Computed values

* Ga2 Mn1 Rh2 Ru1 (space group Cm, No. 8): hybrid DFT (HSE06) net spin moment 0.74 μB per atom
* Cr2 Mn1 O8 Te1 (space group Cmmm, No. 65): MS0 (remark: not the ground state) net spin moment 0.75 μB per atom
* Cl2 I1 Ti1 (space group Cmcm, No. 63): rev-vdW-DF2 (remark: doubtful: the cell's symmetry or starting geometry may have kept it from a lower structure) net spin moment 0.04 μB per atom
* clinopyroxene MnGeO3, (001) surface plane, 7.7 Å thick layer: hybrid DFT (HSE06) (remark: not the ground state) net spin moment 1.00 μB per atom
* Hf2 Ir1 O8 Ti1, film, in (010) orientation,, thickness ≈ 10 Å, indexed as {110} in the underlying tetragonal cell, S substituted for the outermost O: DFT (LDA) (remark: doubtful: the smearing may have much effect on the result) net spin moment 0.03 μB per atom
* Co5 Ni4 Rh2 Ru1 (space group Cm, No. 8): DFT (r2SCAN) net spin moment 1.29 μB per atom
* Ga2 Mn1 Ru3 (space group P2/m, No. 10): DFT (PBEsol) net spin moment 0.41 μB per atom
* Co2 Fe3 Mn1 (space group Cmmm, No. 65), (010) surface plane, 6.0 Å thick layer: DFT (r2SCAN) net spin moment 2.56 μB per atom
* Fe2 Ni6 Pd1, film, in (001) orientation,, about 7 Å thick, orientation given in the ordered crystal's axes, with cobalt in place of the outermost nickel: hybrid DFT (HSE06) (remark: doubtful: the cells may be in different spin or electronic states, so their differences needn't come from the stated change) net spin moment 1.59 μB per atom
* Co3 Ge2 Ru3 Si1 (space group P-62m, No. 189): hybrid DFT (HSE06) (remark: doubtful: it relaxed to a cell whose proportions differ from the given one's by over 8%) net spin moment 0.87 μB per atom
* Cr2 Gd1 Si2 (space group I4/mmm, No. 139), (100) surface plane, 3.8 Å thick layer: PBEsol+SOC (remark: doubtful) net spin moment 1.50 μB per atom
* Al1 O6 Ru1 Sr1 (space group P312, No. 149): HSEsol net spin moment 0.11 μB per atom
* Au3 V1 (space group Pm-3m, No. 221): DFT (r2SCAN) net spin moment 0.89 μB per atom
* Hf1 O4 V1 (space group P21/c, No. 14): hybrid DFT (HSE06) net spin moment 0.17 μB per atom
* Cl6 Fe1 Fr2 Na1 (space group Fm-3m, No. 225), (110) surface plane, 7.3 Å thick layer: DFT (PBEsol) net spin moment 0.50 μB per atom
* Co6 Pd1 (space group I4/mmm, No. 139), (100) surface plane, 5.1 Å thick layer: r2SCAN+rVV10 net spin moment 1.72 μB per atom
* Co1 La1 Pt3 Rh1 (space group Imma, No. 74): DFT (r2SCAN) (remark: not the ground state) net spin moment 0.46 μB per atom
* Ba1 Mn1 P2 Ru1 (space group I-4m2, No. 119): DFT (PBEsol) net spin moment 0.31 μB per atom
* Cr1 Na1 Se2 (space group R3m, No. 160), (11-20) surface plane, 3.7 Å thick layer: r2SCAN+SOC net spin moment 0.75 μB per atom
* Co2 Ni1, film, in (001) orientation,, t_film ≈ 10 Å, surface ∥ parent {100}_cubic, outermost Co → Fe: DFT (PBEsol) net spin moment 1.54 μB per atom
* Pd4 Pt1 Rh1, film, in (001) orientation,, about 13 Å thick, orientation given in the ordered crystal's axes, with silver in place of the outermost palladium: DFT (r2SCAN) net spin moment 0.55 μB per atom
* Cu1 O6 Ta2 (space group P-1, No. 2), (001) surface plane, 17.8 Å thick layer: HSE12s (remark: not the ground state) net spin moment 0.11 μB per atom
* Ta2MnRu3 (space group P4/mmm): PBEsol+SOC net spin moment 0.73 μB per atom
* As1 Co2 La1 N1 (space group Cmcm, No. 63), (100) surface plane, 3.7 Å thick layer: DFT (PBEsol) net spin moment 0.14 μB per atom